Computed values

At the detailed balance with unit sticking on r²SCAN+rVV10//rev-vdW-DF2 level, cyclo-CH₂CH₂CH₂CH₂CHCH adsorbed on the N/Ti-terminated TiN(100) surface (remark: the same calculation in rev-vdW-DF2 missed its lab check on binding energies) shows a log10 of the rate constant for desorption in s⁻¹ at 200 °C of 8.5, a log10 of the rate constant for desorption in s⁻¹ at 300 °C of 9.8 and a log10 of the rate constant for desorption in s⁻¹ at 400 °C of 10.7.

According to r²SCAN-D4//ωB97X-D3(BJ), gaseous TiCl2(NEt2) (name: dichloro(diethylamido)titanium) (remark: not checked against measurements) has a vertical IE of 7.33 eV, an adiabatic ionization potential with rearrangement of the cation of 7.00 eV, an electron affinity at the fixed neutral geometry of 0.63 eV, an EA_adiab of 1.09 eV and a vertical detachment energy (VDE) of the anion of 1.54 eV.

At the DFT-r2SCAN level, a Hᵢ-Mg_Zn pair in IGZO [P2/m, #10] (Ga and Zn ordered in rows, charge +1, C1 symmetry, local vibrational mode: the highest of 3, mainly a stretch of O-H) shows a vibrational frequency in the harmonic approximation of 3644 1/cm, a harmonic vibrational frequency of the deuterated defect (H → D) of 2645 1/cm and a harmonic wavenumber after ¹⁶O → ¹⁸O isotopic substitution of one oxygen atom 0.97 Å from the defect's hydrogen of 3633 1/cm.

At the r²SCAN+rVV10 level, the 180° domain wall on the (112̄0) plane in wurtzite GaP (armchair inversion domain boundary, -3% biaxial strain perpendicular to the c axis) (remark: not checked against measurements; small changes of the gap are unreliable) shows a calculated bandgap (of a single domain, on the supercell's k-mesh) of 1.61 eV, a calculated bandgap (with the walls, on the supercell's k-mesh) of 1.66 eV, a VBM energy measured from the VBM of a single domain of -0.03 eV and a conduction band edge relative to a single domain's of 0.02 eV.

According to transition-state theory on ωB97M-V//r²SCAN+rVV10, the reaction O-Hf(MeCp)2(OMe)* + H2S → O-Hf(MeCp)2(SH)* + MeOH (co-reactant's ligand exchange; following O-H* + Hf(MeCp)2Me(OMe) → O-Hf(MeCp)2(OMe)* + CH4; the grafted Hf is bonded to one O of the surface) on low-cristobalite SiO₂(101) with 4.9 single silanol groups per square nanometre (slab model with a 1.63 nm² lateral cell) (remark: r2SCAN+rVV10 missed its lab check on barriers; a higher saddle may lie on the way) has a log10 of the reaction rate per free site in s⁻¹ from the gas at 1 Torr and 100 °C of -8.5, a log10 of the reaction rate per free site in s⁻¹ from the gas at 1 Torr and 200 °C of -6.2, a log10 of the reaction rate per free site in s⁻¹ from the gas at 1 Torr and 300 °C of -4.7, a log10 of the reaction rate per free site in s⁻¹ from the gas at 1 Torr and 400 °C of -3.6, a log k (base 10, s⁻¹) referenced to the adsorbed state, T = 100 °C of -3.7 and a log k (base 10, s⁻¹) referenced to the adsorbed state, T = 200 °C of -0.3.

At the transition-state theory on HSE06-D3(BJ)//r²SCAN+rVV10 level, the reaction OH* + H2 → H* + H2O on wurtzite-structure (B4) CoO(0001) with 5.7 bridging OH per nm², standing in for the native oxide of cobalt (surface cell area 1.40 nm², p = 10 Pa) (remark: r2SCAN+rVV10 missed its lab check on barriers; with estimated vibrations) shows a common logarithm of the forward reaction rate coefficient (per second, from the adsorbed state) at 250 °C of 7.6.

At the LC-ωPBE-D3(BJ)/SMD//B3LYP-D4 level, the aqueous cleavage of the Si-Si bond of SiH(NH2)2-SiH3 (a cluster model of silicon-rich nitride) by OH⁻ (3 further explicit waters, etchant at 1 mol/L, associative path) (remark: this method missed its lab check) shows a ΔGPC relative to isolated reactants (T = 25 °C) of -88.0 kJ mol⁻¹.

At the r²SCAN+rVV10 level, the etch step *In + *PH2 + HCl(g) → *In-Cl + PH3(g) (HCl turning PH2 into PH3; once the site has reacted with 2 HCl) on unpassivated InP(110) surface (periodic surface cell, 1.47 nm² in area) (remark: the reference surface relaxed to a lower form) shows a difference in zero-point energy between the transition state and the adsorbed state (TS minus adsorbed) of -0.03 eV, a zero-point vibrational energy correction to the TS energy, with separated reactants as the zero of energy of 0.00 eV, a zero-point energy change upon adsorption prior to reaction of 0.02 eV and a ZPE(separated products) − ZPE(separated reactants) of 0.02 eV.

At the LDA on r²SCAN geometries level, slip by 1/3[-12-10] on (10-10) in CdS [P63mc] (between atomic planes 2.35 Å apart, under 2% tensile biaxial strain in the plane) (remark: not checked against measurements) shows an unstable stacking energy, atoms relaxed only perpendicular to the fault plane of 671 mJ/m².

At the PBE0-D3(BJ)//ωB97X-D3(BJ) level, the ionizing electron–molecule collision e + Zn(SH) → SH + Zn⁺ + 2e in the gas phase (remark: not checked against measurements) shows a 0 K thermochemical threshold energy of 10.62 eV.

At the DFT-r2SCAN level, Cl on C's site next to interstitial H in 4H-SiC [P63mc] (4H polytype, charge +1, C1 symmetry, local vibrational mode: the 3rd highest of 3, a bend or wag of H across its bond to Si) shows a proportion of the vibrational mode's kinetic energy localised on the hydrogen of the defect of 0.93 and a vibration angle of the defect's H atom with respect to the c-axis of 22 °.

According to DFT-PBEsol, a Va_Mo-Ag_Mo pair in molybdenum (lowest-energy structure on the migration pathway) (remark: this method missed its lab check) has a relaxation volume ΔV_rel of -5.2 Å^3.

At the HISS level, O_i defect in amorphous In-Ga oxide, cation ratio In:Ga = 1:5 (at a site where it rests at charge 0 as a peroxide ion, with O bonded to Ga at 2.00 Å, Ga at 2.02 Å, and O bonded to Ga at 1.86 Å, In at 2.52 Å, Fermi level at the conduction band minimum, against ½O2) (remark: a learned potential made the glass; not checked against measurements, and a related check on crystals missed; one site in one model) shows a defect formation energy E^f[X^q] for q = 0 of 0.80 eV and a defect formation energy E^f[X^q] for q = -2 of -2.21 eV.

At the ωB97M-V without VV10//ωB97X-D3(BJ) level, gaseous SiH2(NEtMe) (name: (ethylmethylamido)dihydridosilicon) shows a μ of 1.70 D.

According to rev-vdW-DF2//r²SCAN+rVV10, the reaction O-H* + HfCl4 → O-HfCl3* + HCl on amorphous Ta₂O₅ with 4.7 OH/nm² (1.27 nm² of surface per supercell) (remark: r2SCAN+rVV10 missed its lab check on barriers; a lower path may exist; one patch of a glass that a learned potential made; the slab has a lower form) has a surface reaction barrier starting from the adsorbed state of 0.70 eV and an apparent barrier (transition state vs. separated reactants) of -1.14 eV.

According to HSE06 on r²SCAN+rVV10 geometries, wurtzite Ga₀.₇₅Sc₀.₂₅N with 4.17% Gd on the cation sublattice (no applied stress, one quasirandom Ga₃₄Sc₁₂Gd₂N₄₈ supercell, lowest-energy route found for polarity inversion of 48 f.u., path unconstrained) (remark: 4f levels left out) has a calculated bandgap (at the transition state) of 3.18 eV.